Simulation summary

Formula; Space group; Functional; Remark; Result
ZrTaC; C2/m; DFT (r2SCAN); elastically unstable; density 10.2 g/cm³
InRbOSe; Pmc2_1, #26; r2SCAN+rVV10; -; electron effective mass 0.30 electron masses